Calculated properties

We ran r²SCAN+D3(BJ) on a 2D sheet of CrTe2I in C2/m (1L nanosheet) and found that its ionisation energy is 5.46 eV.

When a 2D sheet of ZrS2Br2 in P-1 (2-layer slab) is calculated with MGGAC, the ionisation energy is 6.70 eV.

When the (010) surface of HgZn2O3 in Fdd2 (15.3 Å film) is calculated with BEEF-vdW, the ionisation energy is 5.82 eV.

When a (10-11)-oriented Ti2Se3 surface in R-3c (7.8 Å thick film) is calculated with LDA, the ionisation energy is 5.00 eV.

We ran rVV10 on a 2D sheet of W2SeTe3 in P2/m (2-layer slab) and found that its ionisation energy is 4.59 eV.

We ran BLYP on the (11-20) surface of MgBe2P2 in P-3m1 (7.3 Å film) and found that its ionisation energy is 4.74 eV.

We ran GGA-PBEsol on a (001)-oriented Bi2O2Se surface in C2/c (5.7 Å thick film) and found that its ionisation energy is 5.93 eV. Experimentally, Bi2O2Se (I4/mmm) has an ionisation energy of 5.1 eV (n-type, valence band level).

We ran mBEEF on a (100)-oriented Bi2RbCsS4 surface in C2 (19.6 Å thick film) and found that its ionisation energy is 5.11 eV.